Calculated properties

We ran PBEsol on Si replacing Al (next to 8 Al, 2 Sc and 2 Ti) in Al$_{6}$TiSc (#123) (1 in 24) and found that its substitution energy is 0.23 eV. When Au replacing Pt (site 1 of 2) in Cu$_{3}$Pt$_{4}$ (#146) (1 in 16) is calculated with r2SCAN+SOC (remark: doubtful: it includes the strain energy of another functional's geometry), the substitution energy is 0.28 eV. When Hf replacing U in Cu$_{2}$UGe$_{2}$ (#139) (1 in 5) is calculated with LDA (remark: doubtful: it includes the strain energy of another functional's geometry), the substitution energy is -0.49 eV. When Cd replacing Cu (site 4 of 5) in Cu$_{8}$AgPt$_{3}$ (#47) (1 in 32) is calculated with PBEsol, the substitution energy is -0.03 eV.